Formula	Symmetry	Case	Theory	Remark	Result
NbPd5Ag2	I4/mmm	Pt substituting for Pd (next to 4 Ag, 2 Nb and 6 Pd), 1 in 20	DFT (r2SCAN)	-	DOS within ~0.4 eV of E_F 0.444 states/eV per atom
cubic CaYAuSn	F-43m, cubic	(110) surface, 7.8 Å thick film	optB88-vdW	doubtful: it includes the strain energy of another functional's geometry	surface energy γ 0.8 J/m²
cubic VCr	Fd-3m, cubic	(111) surface, 16.6 Å thick film	MS-B86bl	-	work function φ 4.0 eV
tetragonal U2Ni2In	P4/mbm, tetragonal	(100) surface, 3.7 Å thick film	DFT (PBEsol)	-	magnetic moment per atom 0.7 μB/atom
Mn3Co	-	(0001) thin film, ~8 Å thick, outermost Co replaced by Ir	DFT-LDA	-	work function φ 5.5 eV
tetragonal Fr2VOF5	I4mm, tetragonal	(100) surface, 6.3 Å thick film	HISS+SOC	doubtful: it includes the strain energy of another functional's geometry	surface energy γ 0.1 J/m²
HgZn2SSe2	Imm2	(010) surface, 6.1 Å film	PET-OMat-S (machine-learned potential)	-	surface energy γ 0.3 J/m²
Zn3Se2Te	P3m1	neutral Cu interstitial, 24-atom cell	DFT (PBEsol)	-	calculated width of the largest electronic gap close to E_F 0.436 eV; calculated ε(lowest unoccupied) − ε(highest occupied) 0.000 eV
RuCu3Al8	Pm-3m	Zn substituting for Cu, 1 in 6	hybrid DFT (HSE06)	-	ΔE_sub 0.5 eV
tetragonal V7Rh	I4/mmm, tetragonal	(100) surface, 10.4 Å thick film	DFT (r2SCAN)	-	DOS within ~0.2 eV of E_F 0.943 states/eV per atom
monoclinic ordered Na0.75Li0.25N3	C2/m, monoclinic	-	r2SCAN+D3(BJ)	doubtful: it includes the strain energy of another functional's geometry	formation energy referenced to the C2/m phases of LiN3 and NaN3 9.465 meV per atom
orthorhombic ordered Sc0.6In0.2Ga0.2N	Imm2, orthorhombic	(010) surface, 6.8 Å thick film	hybrid DFT (HSE06)	-	⟨d_NN⟩ 2.182 Å; slab thickness between the outermost nuclei 4.628 Å; shortest interatomic distance d_min 2.122 Å